PBEsol gives KCsH$_{2}$F$_{4}$ in No. 97 a hole mass (harmonic mean over directions) of 2.916 m_e.

RPBE gives a cadmium dopant on an aluminum site (CdAl) (next to 1 Al and 3 S) in a sheet of ordered AlSe$_{0.5}$S$_{0.5}$ (with 4.17% cadmium) (remark: doubtful) an ionization potential of 5.9 eV.

In the lab, Pd (fcc, Fm-3m) shows a mean surface energy of 2.1 J/m². SevenNet-0 (machine-learned potential) gives the (001) surface plane of palladium in No. 225 (3.9 Å thin film) a surface energy of 1.3 J/m2.

As measured, WN (phase not stated) has a work function of 5 eV. r²SCAN+rVV10 gives the (11-20) surface of δ-WN in P-6m2 (8.6 Å film) a work function of 4.6 eV.

PET-MAD-S 1.6+D3(BJ) (machine-learned potential) predicts that a free-standing 2D crystal of 2H-tin(IV) sulfide in No. 164 (4-layer) has a cleavage energy of 0.3 J/m2.

LDA gives a zirconium dopant on a hafnium site (ZrHf) (site 1 of 3) in NbHf$_{5}$C$_{2}$N$_{4}$ in No. 164 (with 6.67% zirconium) a density of states within about 0.4 eV of the Fermi level of 0.266 states/eV per atom.

PW91 gives Sc$_{3}$Y$_{2}$N$_{5}$ in No. 139 (remark: doubtful: it includes the strain energy of another functional's geometry) a formation energy of -2.1 eV/atom.

PBEsol gives the (11$\bar{2}$0) surface plane of NiCo$_{2}$Ti$_{2}$Si$_{4}$ in No. 156 (5.6 Å thin film) a density of states within about 0.2 eV of the Fermi level of 0.690 states/eV per atom.